Task: estimate the the study of adsorption in the RPA (on RPBE's orbitals and structures) result for the (11-20) surface of Ru3GaGe2 (P-3m1).
Answer: ΔE_RPA(top − best non-top site) for CO -0.51 eV

Task: estimate the r2SCAN+rVV10 result for a (103)-oriented tetragonal Ba1 Be2 N2 surface (I4/mcm).
Answer: E_surf 1.1 J/m2

Q: What does DFT-r2SCAN give for triclinic Ga7 O28 Rh1 Ti8 (P1)?
A: The modulus of rigidity (G) is 27 GPa and the modulus of elasticity in tension is 74 GPa.

Task: estimate the DFT-r2SCAN result for monoclinic Mg1 Mn4 O16 Sc3 Ti4 (P2/m).
Answer: V/N 12 Å^3/atom